Compound  Space group  Case  Theory  Remark  Result
w-ZnO with 4.17% Zr and 4.17% compensating vacancies on the cation sublattice  -  fully relaxed, single Zn₄₄Zr₂O₄₈ SQS, single domain  DFT (PBEsol)  the same calculation in r2SCAN+rVV10 missed its lab check; the gap is narrow, which makes responses unsure  piezoelectric tensor component d33 14.3 pm/V; piezoelectric tensor component d31 -6.8 pm/V; piezoelectric tensor component d15 -13.9 pm/V; film piezoelectric modulus d33,f under substrate clamping, along c 6.28 pm/V
V_O near the orthorhombic HfO₂(100)/amorphous Al₂O₃ interface  -  depth 0.8 Å into o-HfO₂ measured from interface 1, 1 Al + 2 Hf coordination  TASK  one site in one model; the same calculation in HSE06 missed its lab check  defect charge transition energy (+2/+1) above the valence band edge of orthorhombic HfO₂ 4.09 eV; defect charge transition energy (+1/0) above the valence band edge of orthorhombic HfO₂ 4.31 eV; defect charge transition energy (0/-1) above the valence band edge of orthorhombic HfO₂ 5.22 eV; defect charge transition energy (-1/-2) above the valence band edge of orthorhombic HfO₂ 5.22 eV
amorphous oxide with a metal composition of In:Ga:Zn = 3:1:1  -  O atom (bonded to 3 In; 2.84 Å from the defect) at an O vacancy with one H 2.9 Å away (charge -1; as H on metal; the missing O was bonded to 2 In, 1 Ga and 1 Zn; the metals nearest to the vacant site are In at 1.4 Å, Ga at 1.7 Å, In at 2.5 Å, Zn at 2.5 Å and In at 3.6 Å)  HSE06 on r²SCAN geometries  such values missed their lab check; a learned potential made the glass; metals trap two of the electrons, and in HSE06 such forms are almost never as stable as charge +1  C_Q (e²qQ/h) of ¹⁷O 5.64 MHz
Ta(NMe2)5 adsorbed on bare GaAs(110)  -  molecularly adsorbed at 0.74 per nm²  ωB97M-V//r²SCAN+rVV10  the same calculation in r2SCAN+rVV10 missed its lab check  adsorption energy, negative when adsorption is favourable -1.61 eV
amorphous oxide with a metal composition of In:Ga:Zn = 5:1:6  -  In atom (neighbours O at 2.04, 2.11 and 2.11 Å; nearest metal Zn at 2.97 Å; 1.75 Å from the defect) with the most spin in its sphere at an O vacancy holding one H (charge 0; as H on metal; the missing O was bonded to 2 In and 2 Zn; nearest metals In at 1.7 Å, In at 2.1 Å, Zn at 2.5 Å, Zn at 2.7 Å and Zn at 2.9 Å)  DFT (r2SCAN)  not checked against measurements; a learned potential made the glass; it may ionize in a larger cell; this method's Ga and In couplings were 30 to 70% too small in two measured radicals; the isotropic part lacks core polarization; this form is never the stable one in HSE06  ¹¹⁵In Fermi contact hyperfine coupling 4309 MHz; principal value of A(¹¹⁵In) with the smallest magnitude 4213 MHz; second-strongest principal hyperfine coupling to the indium-115 nucleus 4214 MHz; principal ¹¹⁵In hyperfine coupling constant of greatest magnitude 4499 MHz
monolayer of NbOI₂-type TaOFCl (Cl and F on alternate bridges, with the metals paired across Cl)  -  relaxed from a polar start  r²SCAN+rVV10  not checked against measurements; it has no polar well  Ta–O distance at Ta with 6 neighbours 1.92 angstrom; Ta–F distance at Ta with 6 neighbours 2.10 angstrom; Ta–Cl distance at Ta with 6 neighbours 2.43 angstrom
diamond cubic Si  Fd-3m  Zn on Si's site next to interstitial O, net spin 0 μB at charge 0 and 1 μB at charge -1, in a metastable form at charge 0  hybrid DFT (HSE06)  such values missed their lab check  Franck–Condon shift d_FC in charge state 0, from the geometry of charge state -1 0.32 eV; HR factor, q = 0, starting at the q = -1 geometry 25; 1D effective phonon energy ħΩ, charge 0, 0/-1 CCD 13 meV; Franck–Condon shift d_FC in charge state -1, from the geometry of charge state 0 0.36 eV; HR factor, q = -1, starting at the q = 0 geometry 23; 1D effective phonon energy ħΩ, charge -1, 0/-1 CCD 15 meV
reaction Co(iPr-amd)2* → Co(iPr-amd)* + iPr-amd* on Co/Si-terminated CoSi(100) precovered with 1.9 N(CH3)2 per nm²  -  1.56 nm² cell, iPr-amd: N,N'-diisopropylacetamidinate  harmonic transition-state theory on optB88-vdW//rev-vdW-DF2  the same calculation in rev-vdW-DF2 missed its lab check on clean surfaces' barriers; the barrier may be far too high, as the path may not begin at the reactant's lowest pose; the surface itself rearranges; the layer rearranges into a higher form than its reference, and a lower one may exist; only an estimate, as no saddle converged; may be too fast, as any rise to the separated fragments isn't counted  log10(reaction probability per collision from the gas) at 300 °C, site blocking by the layer ignored -4.3
bare (111)-oriented aluminum surface  -  ordered monolayer of the thiol C6H5F9S (R-SH → RS* + ½ H2, R = 1H,1H,2H,2H-perfluorohexyl)  BEEF-vdW on rev-vdW-DF2 geometries  not checked against measurements; a thicker slab binds a little more weakly; a small difference, which magnifies errors  differential reaction energy per molecule from 2.42 to 2.90 molecules/nm² (negative = favorable) -1.5 eV; differential reaction energy per molecule from 2.90 to 3.63 molecules/nm² (negative = favorable) -1.9 eV
gaseous ZrI  -  name: zirconium monoiodide  binary-encounter-Bethe (BEB) theory on Hartree-Fock orbitals with an ωB97M-V threshold  not checked against measurements; a ground state's spin is unsure  electron-impact ionization rate constant (Maxwellian EEDF, T_e = 2 eV) 2.6e-15 m³/s; electron-impact ionization rate constant (Maxwellian EEDF, T_e = 3 eV) 1.2e-14 m³/s; electron-impact ionization rate constant (Maxwellian EEDF, T_e = 5 eV) 4.5e-14 m³/s; electron-impact ionization rate constant (Maxwellian EEDF, T_e = 10 eV) 1.5e-13 m³/s
GaN(10-10), with one OH on each top Ga and one H on each top N, after adsorbing 4.1 HF per nm²  -  0.99 nm² cell  HSE06//r²SCAN+rVV10  a rebuilt layer, which a real surface needn't reach  vacuum potential energy step change from the unmodified surface, relative to the deep-slab potential -0.34 eV
[Sn(C₆H₄O₂)(OH)₄]²⁻ + 2 H⁺ + 2 e⁻ ⇌ [Sn(C₆H₄O₂)(OH)₂]²⁻ + 2 H₂O couple in water  -  ligand, in any protonation state: catecholate  ωB97M-V/SMD//B3LYP-D4 with no outer waters  this method missed its lab check; the method's mean absolute error on like measurements is 0.49 V  E°_red (vs. SHE) -0.13 V
beryllium in place of an tungsten atom in amorphous W₅₀Si₂₀N₃₀  -  site-averaged  RPBE on r²SCAN geometries  not checked against measurements; a learned potential made the glass; some hops differ from the host atom's; only 1 site gave a value; sites were chosen for an easy hop of the host's atom  impurity–vacancy binding energy with a neighboring V_W (positive values mean attraction) 0.10 eV; excess activation energy of vacancy-mediated hopping over W's own (hop barrier difference less vacancy binding) -1.62 eV
Pt(111)/monoclinic HfO₂(010)/Pt(111) stack  -  Pt atom (bonded to 1 H at 1.58 Å and 9 Pt at 2.68 to 3.08 Å; bonded to the added H; in the electrode's outer plane) at H on O's site (1.7 Å into the monoclinic HfO2(010) from the electrode's outer plane) in a stack  LAK ΔSCF on r²SCAN geometries  atoms' shifts narrowly missed their lab check; one small model of the interface  Pt 4f XPS peak shift on the binding-energy scale, measured from the mean position inside the defect-free electrode 0.80 eV
a-Hf₂Si₂O₅N₂  -  one N2 molecule, lowest-energy solute site in one amorphous cell, centred 2.42 Å from the nearest atom of the solute-free host, minimum solute–host separation r(N–O) = 2.57 Å  r²SCAN+rVV10  not checked against measurements; a learned potential made the glass  solution energy (relative to the free gas, negative if bound) 0.26 eV; zero-point energy (ZPE) contribution to the energy of solution 0.05 eV
a Si vacancy near the interface of Si3N4 on Si(111)  -  0.7 Å into the Si from interface 1, at a site bonded to 1 N + 3 Si  hybrid DFT (HSE06)  one site in one model  net magnetic moment (spin only) in charge state -2 0.00 μ_B; shortest N-Si distance across the vacancy in charge state -2 1.79 angstrom
O diffusion along the Σ3 (111)[1-10] symmetric tilt grain boundary in fcc Ir  -  -  RPBE  the same calculation in r2SCAN missed its lab check  energy penalty for substitutional occupancy by O relative to its most stable state there 0.00 eV; energy of the O interstitial relative to the lowest-energy O configuration there 0.45 eV
amorphous SiO2 with 4.1 OH per nm²  -  reaction O-H* + O-PO(OMe)2* → (O)2PO(OMe)* + MeOH (later ligand exchange; following O-H* + PO(OMe)3 → O-PO(OMe)2* + MeOH; the grafted P is bonded to one O of the surface), 1.45 nm² cell  rev-vdW-DF2//r²SCAN+rVV10  r2SCAN+rVV10 missed its lab check on barriers; one patch of a glass that a learned potential made  activation energy 2.12 eV; activation barrier for the reverse reaction, starting from the adsorbed products 1.60 eV
cobalt  P6₃/mmc  stretched along [0001] with all other stress components relaxed to a constant 4 GPa hydrostatic pressure, stress and strain in excess of their hydrostatic values  DFT (r2SCAN)  past the first instability in PBEsol  Cauchy stress at 12.5% tensile strain 30.6 GPa; Cauchy stress at 15% tensile strain 33.5 GPa; Cauchy stress at 17.5% tensile strain 35.4 GPa; Cauchy stress at 20% tensile strain 37.2 GPa; Cauchy stress at 22.5% tensile strain 39.0 GPa; Cauchy stress at 25% tensile strain 40.4 GPa
OH-terminated 4H-SiC(0001) (one OH per surface Si atom)  -  band of the O-H stretch of weakly hydrogen-bonded OH bonded to Mo and Si (2 modes per cell) at the reacting site after the step O-H* + MoO2Cl2 → O-MoO2Cl* + HCl, lateral cell size 1.0 nm²  DFT (PBEsol)  an idealized termination; the product may have lower forms  average length of the stretching bonds 0.993 angstrom
bare wurtzite ZnO(10-10)  -  band of the symmetric Hf-O stretch of O bonded to Hf and three Zn (mixed with the Zn-O stretch of O bonded to Hf and three Zn; one mode per cell) at the reacting site after the step HfCl4 → HfCl3* + Cl*, 1.3 nm² cell  r²SCAN+rVV10  such values missed their lab check in r2SCAN+rVV10; the product may have lower forms  ω_harm 632 cm⁻¹
Nb₄N₃  I4/mmm  vacancy-assisted La migration, substitutional on the Nb site, paired with V_Nb  RPBE on r²SCAN geometries  not checked against measurements; activation energies built on it missed their lab check  in-plane migration barrier, (001) plane 3.09 eV; upper bound on the 3D migration barrier 4.29 eV; maximum saddle-point energy of the dopant-moving jumps, with the lowest dopant–vacancy pair as zero 2.82 eV
polar orthorhombic HfO₂ (space group 29) with cation-site Y at 6.25% and compensating O vacancies on 1.56% of the O sublattice  -  -3% biaxial strain relative to the polar phase's (111) plane, lowest-energy orientation for this phase, one Hf₃₀Y₂O₆₃ SQS cell  r²SCAN+rVV10  -  average Bader charge per Y atom 2.25 e; average Bader charge per Hf atom 2.72 e; average Bader charge per O atom -1.36 e
Se/Se-interfaced GaSe-type Ga₂SeTe bilayer, atomic planes Te-Ga-Ga-Se-Se-Ga-Ga-Te from the bottom, sliding AbbA BccB to AbbA CaaC  -  registry given bottom first, anions in caps  r²SCAN+rVV10  not checked against measurements  energy per unit length of a shear soliton (FK model) 0.724 eV/nm; tensile domain wall energy (Frenkel-Kontorova model) 1.176 eV/nm; tensile domain wall width (Frenkel-Kontorova model) 6.55 nm